monoclinic gallium sesquioxide, C_O–Si_Ga, charge -1, at a 4-fold site of O and a 4-fold site of Ga, Cs symmetry, local vibrational mode: the 2nd highest of 2; r2SCAN (remark: may lie within the host's longitudinal optical band); share of the mode's kinetic energy (on an O 1.69 Å from the defect's Si, the higher in share of 2 such): 0.35; share of the mode's kinetic energy (on the defect's Si): 0.12; share of the mode's kinetic energy (on a nearby O): 0.07; share of the mode's kinetic energy (on an O 1.69 Å from the defect's Si, the lower in share of 2 such): 0.05; share of the mode's kinetic energy (on the defect's C): 0.03